First-principles data

NiO in R-3m, neutral F at an interstitial site (F_i), 28-atom cell by DFT-PBEsol -> calculated gap between filled and empty levels 0.085 eV
2H-MoSe2 in P63/mmc, neutral Mo vacancy, 24-atom cell, Mo-rich by SevenNet-l3i5+D3(BJ) (machine-learned potential) -> defect formation energy 3.61 eV
ordered Cd0.8Zn0.2Te in R3m by bond-order (force field) -> bulk modulus 40 GPa
NbTa5C2N in P1 by MACE-MPA-0 (machine-learned potential) -> shear modulus (Hill average) 105.8 GPa, Young's modulus (Hill average) 281.5 GPa, highest zone-centre vibration of the computed cell 613.8 cm⁻¹, energy of mixing from Ta5NbN3 and Ta5NbC3 in the Cm structure 11.76 meV/atom, Poisson's ratio (Hill average) 0.331, longitudinal speed of sound in a polycrystal 5.509 km/s
Mo2AlKO8(10-10) slab in P-3m1, 9.7 Å film by DFT-PBEsol -> electron affinity 5.76 eV
3R-NbSe2 in R3m, sheet, 1 layer by rev-vdW-DF2 -> density of states within about 0.2 eV of the Fermi level 0.895 states/eV per atom
ordered Ge0.25Si0.75(11-20) slab in R3m, 7.8 Å film, hydrogen-capped by DFT (r2SCAN) -> ionization potential 4.80 eV
SnVO4(100) slab in Cmmm, 13.0 Å film by DFT-PBEsol -> surface energy 0.94 J/m²